Within DFT (r2SCAN), AgCu3La4 (Pmm2) is found to have a field gradient Vzz (Ag) of -8.88 ×10²¹ V/m² and a field gradient's asymmetry (Ag) of 0.61. Ta2CuTe4 (Pm) was studied in DFT (r2SCAN), where its field gradient Vzz (Cu) equals -1.42 ×10²¹ V/m², its field gradient's asymmetry (Cu) equals 0.24, its quadrupole coupling size (Cu) equals 7.57 MHz and its highest NQR line (Cu) equals 3.82 MHz. NbNaN2 (R-3m) was studied in DFT (r2SCAN), where its field gradient Vzz (Na) equals -1.02 ×10²¹ V/m², its field gradient's asymmetry (Na) equals 0.00, its quadrupole coupling size (Na) equals 2.55 MHz, its highest NQR line (Na) equals 1.28 MHz, its field gradient Vzz (Nb) equals 1.53 ×10²¹ V/m² and its field gradient's asymmetry (Nb) equals 0.00. Within DFT (r2SCAN), AlNiSrSi2 (I-4m2) is found to have a field gradient Vzz (Si) of 2.48 ×10²¹ V/m² and a field gradient's asymmetry (Si) of 0.01.